| Compound | Space group | Case | Functional | Remark | Result |
|---|---|---|---|---|---|
| Pd₂CoNiSb₈ | P1̄, triclinic | under biaxial strain of +0.75% in the (001) plane | BEEF-vdW | - | density of states N(E) averaged over approximately E_F ± 0.4 eV 0.479 states/eV per atom |
| Nb₂ReS₃Se₃ | Cm, monoclinic | - | rVV10 | - | heat of formation -0.9 eV atom⁻¹ |
| Y₃IrCuNiAl₃ | P6̄2c, hexagonal | - | MS-B86bl | - | computed energy gap 0.0 eV |
| Cu₂NiAl₃ | P4/mmm, tetragonal | - | HSE06 | - | density of states N(E) averaged over approximately E_F ± 0.2 eV 0.150 states/eV per atom |
| MgMnIrPt | F-43m | - | PBEsol | not the ground state; without LO-TO splitting | highest optical phonon frequency at Γ 335 cm^-1 |
| Au₂InAlSSe₃ | P1, triclinic | - | r2SCAN | - | heat of formation -0.6 eV atom⁻¹ |
| Ca₄AgO₅ | I4/m, tetragonal | - | r2SCAN+D3(BJ) | doubtful: it includes the strain energy of another functional's geometry | heat of formation -2.7 eV atom⁻¹ |
| NaLuTe₂ | R3̄m, rhombohedral | - | MACE-MPA-0 (machine-learned potential) | - | G_VRH 18.85 GPa; Hill-averaged Young's modulus 46.50 GPa; elastic constant C11 62.74 GPa; elastic constant C12 15.79 GPa; elastic constant C13 14.81 GPa; elastic constant C33 47.61 GPa |
| In3GaBAs5 | R3m | - | r2SCAN | - | mean atomic volume 24 Å³ per atom |
| SbTeSe₃ | P2₁/m, monoclinic | at 6 GPa | PBEsol+D3 | - | optical reflectivity at a wavelength of 589 nm 60.12 %; refractive index at a wavelength of 589 nm 4.497; imaginary refractive index (589 nm) 3.859; refractive index at a wavelength of 193 nm 1.218; imaginary refractive index (193 nm) 1.702 |
| CuMnO₂ | P1̄, triclinic | under biaxial strain of +1% in the (001) plane | LDA | - | net magnetization 0.0 μ_B/atom |
| CaAuBi | P63/mmc | - | SevenNet-0 (machine-learned potential) | - | compression modulus 47 GPa |